First-principles data

At the DFT-r2SCAN level, a Zn atom (bonded to 4 O; 3.00 Å from the defect) at an O vacancy holding one H (charge -1; as H on metal; the missing O was bonded to 3 In; nearest metals In at 1.6 Å, In at 1.9 Å, In at 2.1 Å, Zn at 3.0 Å and Zn at 3.3 Å) in low-density non-crystalline InGaZnO₄ (mass density 4.75 g/cm³) (remark: such values missed their lab check; a learned potential made the glass; it may ionize in a larger cell; metals trap two of the electrons, and in HSE06 such forms are almost never as stable as charge +1) shows a quadrupole coupling C_Q of ⁶⁷Zn of 26.7 MHz and a field-gradient asymmetry η of 0.39.